| compound | space group | functional | remark | formation energy [eV/atom] | experiment |
|---|---|---|---|---|---|
| Ti4As4Te3Se | C2, #5 | r2SCAN meta-GGA | - | -0.8 | - |
| Ga2Ge2O7 | C2/m, #12 | r2SCAN meta-GGA | - | -1.9 | - |
| Cu2PdZn3 | P4/mmm, #123 | MACE-MPA-0 (machine-learned potential) | - | -0.2 | - |
| Ta2Nb2CN | Pm, #6 | HSE06 hybrid DFT | doubtful: it includes the strain energy of another functional's geometry | -0.8 | - |
| PbSe | P6_3mc, #186 | HSE06 hybrid DFT | doubtful: it includes the strain energy of another functional's geometry | -0.4 | PbSe (cubic, Fm-3m): formation enthalpy -103 kJ/mol, or -0.534 eV/atom |
| BeCd2STe2 | I-4m2, #119 | GGA-PBEsol | - | -0.4 | - |
| NaLi2Nb3O6 | Cm, #8 | MACE-MPA-0 (machine-learned potential) | - | -2.3 | - |
| NiAuAgIn2 | P3m1, #156 | r2SCAN meta-GGA | - | -0.1 | - |
| ZrRuGa | P-62m, #189 | GGA-PBEsol | - | -0.7 | - |
| BaCa2PBi | P4mm, #99 | GGA-PBEsol | - | -1.0 | - |
| Ni3InSn2 | R32 | SevenNet-l3i5 (machine-learned potential) | - | -0.2 | - |
| NaAlSi | P6_3/mmc, #194 | vdW-DF | - | -0.1 | - |
| In4Al2AsPSb4 | C2 | r2SCAN meta-GGA | - | -0.3 | - |
| Ti2In | Cmcm, #63 | PET-MAD-S 1.6 (machine-learned potential) | - | -0.2 | - |
| SrIr2In2 | I4/mmm, #139 | HSE06 hybrid DFT | - | -0.4 | - |
| Mg3Ge2ZnO6 | Pm, #6 | DFT-LDA | doubtful: it includes the strain energy of another functional's geometry | -2.2 | - |
| Pb2ZnSSe2 | Imm2, #44 | r2SCAN meta-GGA | - | -0.6 | - |
| TiZrC | P3m1, #156 | PET-OMAD-S (machine-learned potential) | - | -0.6 | - |
| Y3Sc5O4 | C2, #5 | GGA-PBEsol | - | -2.0 | - |
| Ga3AlP2N2 | Pmm2, #25 | rVV10 | doubtful: it includes the strain energy of another functional's geometry | -0.4 | - |
| ZrRu3C | Pm-3m, #221 | HSE06 hybrid DFT | - | -0.5 | - |
| NbRuRhCu | Pmmm | MACE-MPA-0 (machine-learned potential) | - | -0.2 | - |
| MoGeO2 | C2/m, #12 | rVV10 | - | -1.4 | - |
| FeCo4Pd | P2/m, #10 | N12 | - | 0.1 | - |
| HfV2Mo3 | Cmmm, #65 | HSE06 hybrid DFT | doubtful: it includes the strain energy of another functional's geometry | 0.0 | - |
| LaZnGe | P4/nmm, #129 | revTPSS | - | -0.4 | - |
| Rh2CoAl3 | P4/mmm, #123 | PET-OMat-S (machine-learned potential) | - | -0.9 | - |
| Mo2SiGe3 | Cm | HSE06 hybrid DFT | doubtful: it includes the strain energy of another functional's geometry | -0.3 | - |
| Lu6In2O | Fm-3m, #225 | DFT-LDA | - | -1.0 | - |
| NiAg7 | Fm-3m, #225 | r2SCAN meta-GGA | - | 0.1 | - |
| Ga3Al2N2Sb3 | R3m, #160 | GGA-PBEsol | - | 0.2 | - |
| HfZn | P4/nmm | HSE06 hybrid DFT | - | -0.1 | - |